Computed values

compound; system; theory; remark; result
O-vacancy defect near the interface of an amorphous SiO2 film on amorphous InGaZnO4 (model #2); 0.4 Å into the amorphous SiO2 from interface 1, total charge +2, reaction: H in the O vacancy + H on a nearby anion → the vacancy + H2; r²SCAN + transition-state theory with a kT/h prefactor; "one path at one site in one model; no saddle lies above both ends; not checked against measurements"; "log10(k_forward [s⁻¹]), ZPE included, at 125 °C -7.9; log10(k_forward [s⁻¹]), ZPE included, at 400 °C 0.8"
interfacial Si dangling bond (O₂Si back-bonds) at the Si(110)/SiO2 interface; 1.4 Å into the amorphous SiO2 from interface 1, total charge 0, reaction: Si-H → bare Si + H in a nearby bond; r²SCAN + transition-state theory with a kT/h prefactor; "one path at one site in one model; the bonds that change differ from those named; a lower spin state wasn't relaxed; the same calculation in HSE06 missed its lab check"; "log10(k_forward [s⁻¹]), ZPE included, at 125 °C -25.1; log10(k_forward [s⁻¹]), ZPE included, at 400 °C -9.4; log10 k_r (s⁻¹, ZPE-corrected, T = 125 °C) 6.7; log10 k_r (s⁻¹, ZPE-corrected, T = 400 °C) 9.4"
undercoordinated Si atom (two bonds to O, one to Si, one dangling) near the boundary between SiO2 and the (110) surface of Si0.75Ge0.25 strained to a Si substrate; 1.4 Å into the amorphous SiO2 from interface 1, total charge 0, reaction: Si• + H2 → Si-H + H; r²SCAN + transition-state theory with a kT/h prefactor; "one path at one site in one model; the released atom ends up bonded, not free; the same calculation in HSE06 missed its lab check"; "log10(k_forward [s⁻¹]), ZPE included, at 125 °C 3.7; log10(k_forward [s⁻¹]), ZPE included, at 400 °C 7.7; log10 k_r (s⁻¹, ZPE-corrected, T = 125 °C) 3.8; log10 k_r (s⁻¹, ZPE-corrected, T = 400 °C) 7.8"
ordinary oxygen site in the vicinity of the interface of amorphous HfO2 on amorphous In3GaZn2O8; 4.0 Å into the amorphous In3GaZn2O8 from interface 1, total charge +1, reaction: O-H → H on another O, sought towards the channel's middle; r²SCAN + transition-state theory with a kT/h prefactor; "one path at one site in one model; not checked against measurements"; "log10(k_forward [s⁻¹]), ZPE included, at 125 °C 11.0; log10(k_forward [s⁻¹]), ZPE included, at 400 °C 12.0"